{"formula": "CrCu₂S₄", "sg": "P4̄2m", "case": "isolated sheet, 3 layers", "xc": "mTASK", "conduction band minimum below the vacuum level [eV]": 5.0}
{"formula": "Ga₂BAs₂Sb (100) surface", "sg": "Imm2", "case": "3.9 Å film", "xc": "DFT (r2SCAN)", "conduction band minimum below the vacuum level [eV]": 3.7}
{"formula": "Bi2OS2", "case": "sheet", "xc": "DFT (r2SCAN)", "conduction band minimum below the vacuum level [eV]": 3.2}
{"formula": "Al2Se5", "sg": "C2/m", "case": "sheet, 2 layers", "xc": "HSE06+D3", "conduction band minimum below the vacuum level [eV]": 3.6}
{"formula": "ordered CdS₀.₅Te₀.₅ (010) surface", "sg": "Pmc2₁", "case": "15.0 Å film", "xc": "DFT (LDA)", "conduction band minimum below the vacuum level [eV]": 4.8}
{"formula": "Ga₂InB₂Sb₅ (112̄0) surface", "sg": "R3m", "case": "8.2 Å film", "xc": "optPBE-vdW", "conduction band minimum below the vacuum level [eV]": 4.4}
{"formula": "Al5P3Sb2", "sg": "Imm2", "case": "(100) surface, 6.1 Å film", "xc": "r2SCAN+rVV10", "conduction band minimum below the vacuum level [eV]": 5.1}
{"formula": "Cs2PaF7", "sg": "C2/c", "case": "(001) surface, 7.0 Å film", "xc": "HISS", "conduction band minimum below the vacuum level [eV]": 2.4}
{"formula": "arsenopyrite-type FeAsSe (010) surface", "case": "14.5 Å film", "xc": "hybrid DFT (HSE06)", "conduction band minimum below the vacuum level [eV]": 4.4}
{"formula": "TaMgCaN₃ (100) surface", "sg": "P2₁/m", "case": "11.5 Å film", "xc": "BEEF-vdW", "conduction band minimum below the vacuum level [eV]": 2.8}
{"formula": "YAsSe (010) surface", "sg": "Pnma", "case": "7.7 Å film", "xc": "DFT-PBEsol", "conduction band minimum below the vacuum level [eV]": 4.7}
{"formula": "Fe₅O₈", "case": "slab cut parallel to the (110) plane, about 10 Å thick, with S for the outermost O", "xc": "hybrid DFT (HSE06)", "remark": "doubtful: the run may have ended in a false, metastable or unconverged electronic or spin state", "conduction band minimum below the vacuum level [eV]": 5.7}
{"formula": "titanium dichloride (TiCl₂)", "sg": "C2/m", "case": "isolated sheet, 1 layer", "xc": "EV93", "conduction band minimum below the vacuum level [eV]": 3.9}
{"formula": "AlGa₃P₂Sb₂ (112̄0) surface", "sg": "P3m1", "case": "6.1 Å film", "xc": "hybrid DFT (HSE06)", "conduction band minimum below the vacuum level [eV]": 4.4}
{"formula": "VNICl₃", "sg": "P1̄", "case": "isolated sheet, 2 layers", "xc": "DFT (LDA)", "conduction band minimum below the vacuum level [eV]": 5.6}
{"formula": "TaTlSe₃ (001) surface", "sg": "Pnma", "case": "7.4 Å film", "xc": "AM05", "conduction band minimum below the vacuum level [eV]": 4.6}
{"formula": "CsKO", "sg": "C2/m", "case": "(001) surface, 20.3 Å film", "xc": "PBEsol+D3(BJ)", "conduction band minimum below the vacuum level [eV]": 1.3}
{"formula": "In₂B₂As₃Sb (010) surface", "sg": "Cm", "case": "9.3 Å film", "xc": "EV93", "conduction band minimum below the vacuum level [eV]": 3.9}
{"formula": "Ga₃BN₃P (112̄0) surface", "sg": "P3m1", "case": "7.9 Å film", "xc": "WC", "conduction band minimum below the vacuum level [eV]": 4.0}
{"formula": "InSnS₂Br", "sg": "P2₁/m", "case": "isolated sheet, 1 layer", "xc": "SCAN", "conduction band minimum below the vacuum level [eV]": 4.4}
{"formula": "Pb₃Se₂Te (110) surface", "sg": "P2/m", "case": "11.4 Å film", "xc": "DFT (r2SCAN)", "conduction band minimum below the vacuum level [eV]": 4.1}
{"formula": "Al₂GaInP₄ (100) surface", "sg": "I4̄2m", "case": "8.4 Å film", "xc": "DFT-PBEsol", "conduction band minimum below the vacuum level [eV]": 4.3}
{"formula": "PbSr₄Se₅ (100) surface", "sg": "I4/m", "case": "4.9 Å film", "xc": "BEEF-vdW", "conduction band minimum below the vacuum level [eV]": 3.5}
{"formula": "In₂Cs₂As₂O (010) surface", "sg": "C2/m", "case": "10.8 Å film", "xc": "DFT (r2SCAN)", "conduction band minimum below the vacuum level [eV]": 2.8}
{"formula": "KAsF6", "sg": "C2/m", "case": "(001) surface, 12.6 Å film", "xc": "DFT (LDA)", "conduction band minimum below the vacuum level [eV]": 4.3}
{"formula": "CuBiSF2", "sg": "Cmcm", "case": "(110) surface, 14.7 Å film", "xc": "HLE16", "conduction band minimum below the vacuum level [eV]": 4.1}
{"formula": "InBi₂O₄F (010) surface", "sg": "C2/m", "case": "3.4 Å film", "xc": "DFT (r2SCAN)", "conduction band minimum below the vacuum level [eV]": 2.9}
{"formula": "LuRbFr₂F₆ (110) surface", "sg": "Fm3̄m", "case": "13.6 Å film", "xc": "DFT-PBEsol", "conduction band minimum below the vacuum level [eV]": 1.7}
{"formula": "UNa₄O₅ (001) surface", "sg": "I4/m", "case": "4.6 Å film", "xc": "TASK", "conduction band minimum below the vacuum level [eV]": 1.3}
{"formula": "Sn₂ZrSe₆", "sg": "R3̄", "case": "isolated sheet, 3 layers", "xc": "DFT (LDA)", "conduction band minimum below the vacuum level [eV]": 6.1}
{"formula": "AgCs₂Cl₇ (010) surface", "sg": "I4/mmm", "case": "15.1 Å film", "xc": "hybrid DFT (HSE06)", "conduction band minimum below the vacuum level [eV]": 5.8}
{"formula": "TiCu₂Li₂S₄ (001) surface", "sg": "I4̄2m", "case": "11.2 Å film", "xc": "DFT (r2SCAN)", "conduction band minimum below the vacuum level [eV]": 2.0}